DFT results

- Ni2Pt3CoFe2 (space group Fmm2, orthorhombic): PET-OMat-S (machine-learned potential) E_form -0.10 eV per atom
- CuBaP (space group P63/mmc, hexagonal): PET-OMAD-S (machine-learned potential) E_form -0.76 eV per atom
- SnGeSi2O8 (space group Imm2, orthorhombic): DFT (PBEsol) E_form -2.16 eV per atom
- B1 TaC: DFT (PBEsol) E_form -0.68 eV per atom; vs expt.: formation enthalpy -146.5 kJ/mol (298 K)
- AgInTe2 (space group R3m): revPBE (remark: doubtful: it includes the strain energy of another functional's geometry) E_form 0.03 eV per atom; vs expt.: AgInTe2 (I-42d): formation enthalpy -123 kJ/mol
- Tl2Na8ClF7Br2 (space group Pm, monoclinic): DFT-LDA (remark: doubtful: it includes the strain energy of another functional's geometry) E_form -2.25 eV per atom
- Mo2WS6 (space group Cm, monoclinic), 2D form, 1 layer: PET-OMAD-S+D3(BJ) (machine-learned potential) E_form -0.92 eV per atom
- Al3In2GaN6 (space group P1): r2SCAN meta-GGA (remark: doubtful: it includes the strain energy of another functional's geometry) E_form -0.94 eV per atom
- VTaLiNaO6 (space group R3, rhombohedral): DFT-LDA E_form -2.78 eV per atom
- PdPtSn8 (space group C222): DFT (PBE) (remark: doubtful: it includes the strain energy of another functional's geometry) E_form -0.24 eV per atom
- Ga4In2P3As3 (space group Cm, monoclinic): DFT (PBEsol) E_form -0.27 eV per atom
- Ta3Se3S (space group Cm, monoclinic): DFT (PBE) E_form -0.69 eV per atom
- NbHf5N6 (space group C2/m, monoclinic): DFT (PBEsol) E_form -1.84 eV per atom
- Ga5AlIn2 (space group Fmmm, orthorhombic): DFT (PBE) E_form 0.04 eV per atom
- SnPbSi2Ge4 (space group Fmm2): DFT (PBEsol) E_form 0.15 eV per atom
- GaAl5N6 (space group P31m, trigonal): SevenNet-l3i5+D3(BJ) (machine-learned potential) E_form -1.39 eV per atom